First-principles data

MgZnBi, point defect Pb_Bi in a sheet, 1 of 8 replaced | DFT-r2SCAN (remark: doubtful) | WF 3.9 eV
LaPdSi(11-20) surface (P63/mmc), 6.3 Å thick film | DFT-r2SCAN | WF 3.5 eV
Sc3CoAl3Sn2(10-10) surface (P-62m), 12.0 Å thick film | DFT-PBEsol | WF 3.8 eV
Ca2Mg5Y(100) surface (I4/mmm), 10.7 Å thick film | DFT-PBEsol | WF 3.4 eV
Y6GaSn2 (P-62m), (10-10) surface, 21.3 Å film | DFT-PBEsol | WF 3.1 eV
PuSb (Fm-3m), (001) surface, 9.2 Å film | PBEsol+SOC | WF 3.9 eV
IrCo2Ni, slab model of the (11-20) surface, t ≈ 8 Å, outermost Co atoms replaced with Rh | HISS (remark: doubtful) | WF 4.4 eV
In8Al, (100) film, about 10 Å thick, with Ga for the outermost In | DFT-PBEsol | WF 4.0 eV
Fe2Co3Pt4(001) surface (C2/m), 22.5 Å thick film | DFT-r2SCAN | WF 4.4 eV
La2Pd6Zn (P-3m1), (0001) surface, 11.7 Å film | r²SCAN+SOC | WF 4.4 eV
Ti3ZnAl2(110) surface (P4/mmm), 7.9 Å thick film | vdW-DF2 | WF 4.2 eV
Ba2GaSn6(110) surface (Fm-3m), 10.8 Å thick film | DFT-PBEsol (remark: doubtful: the cell's symmetry or starting geometry may have kept it from a lower structure) | WF 3.6 eV
Pt5AgZn6(010) surface (Cmmm), 6.0 Å thick film | WC (remark: doubtful) | WF 4.7 eV
Zr4TiC5(110) surface (I4/mmm), 6.9 Å thick film | HISS | WF 3.8 eV
CuSn4 (P4/nbm), (101) surface, 4.3 Å film | DFT (LDA) | WF 4.4 eV
HfIrCoIn(110) surface (F-43m), 4.5 Å thick film | HSEsol (remark: doubtful) | WF 4.0 eV